La2Ni4SnSb3 (#115) | r²SCAN | interband ε2 (3 eV) 11 | interband ε2 (5 eV) 9.1